Simulation summary

formula	symmetry	system	method	E_form [eV per atom]	experiment
LiYbSb	Pnma, orthorhombic	-	r2SCAN+rVV10	-1.1	-
CsKNaSb	P-3m1, trigonal	-	DFT-PBE	-0.4	-
VCrNiGa	F-43m, cubic	-	DFT (r2SCAN)	-0.1	-
Hf2O3Cl2	C2/m, monoclinic	-	hybrid DFT (HSE06)	-3.0	-
CePd6Bi	I4mm, tetragonal	-	DFT (r2SCAN)	-0.5	-
wurtzite ZnTe	P63mc	-	DFT (r2SCAN)	-0.6	ZnTe (F-43m): formation enthalpy -28.1 kcal/mol (298 K)
Li2VF6	P-31m, trigonal	-	r2SCAN+rVV10	-3.2	-
Tl4BrCl3	Im-3m	-	r2SCAN+rVV10	-1.1	-
Rh4Al3	R-3, rhombohedral	-	DFT (r2SCAN)	-0.9	-
Rb2LiAgCl6	I4/mmm	-	HSEsol	-1.3	-
YCoP	I41md, tetragonal	spin polarization neglected	DFT (r2SCAN)	-1.1	-
TiCl3	C2/m	-	r2SCAN+rVV10	-2.0	TiCl3 (BiI3 type, R-3): formation enthalpy -172.5 kcal/mol (298 K)
tungsten nitride trichloride (WNCl3)	P42nm, tetragonal	-	r2SCAN+U+rVV10	-0.6	-
CsNb2I7	Fdd2, orthorhombic	-	r2SCAN+rVV10	-0.8	-
LuPt6AgB2	P6/mmm	-	DFT (r2SCAN)	-0.6	-
copper magnesium tin sulfide (Cu2MgSnS4)	P-42m, tetragonal	-	hybrid DFT (HSE06)	-0.7	-